Computed values

AlMe3 adsorbed on bare cubic TaN(100), distorted, adsorbed as the whole molecule, 0.65 per square nanometre by rev-vdW-DF2 (remark: the thin slab distorts; the surface is metastable, as it has a lower form) => shortest bond length between an Al atom of the adsorbate and an N atom of the surface 1.92 Å
AlMe2Cl adsorbed on AlN(0001), with NH2 on three in four of the top Al atoms and NH3 on the rest, adsorbed as the whole molecule, 1.00 per square nanometre by r2SCAN+rVV10 (remark: the slab has an unscreened polarization field) => shortest bond length between an Al atom of the adsorbate and an N atom of the surface 2.03 Å, N-H(surf)···Cl hydrogen bond length (shortest, H···Cl) 2.42 Å, largest Δd(Al-Cl) on adsorption 0.091 Å, largest Δd(Al-C) on adsorption 0.032 Å
Al(NMe2)3 adsorbed on TiN(111), with a full layer of NH in the places of the next N, adsorbed as the whole molecule, 1.08 per square nanometre by rev-vdW-DF2 (remark: an idealized termination) => shortest bond length between an Al atom of the adsorbate and an N atom of the surface 1.97 Å
AlEt3 adsorbed on β-Si3N4(0001) with 6.0 NH2 and 6.0 NH per nm², coverage 0.67 per nm², intact by r2SCAN+rVV10 => shortest bond length between an Al atom of the adsorbate and an N atom of the surface 2.02 Å, largest Δd(Al-C) on adsorption 0.038 Å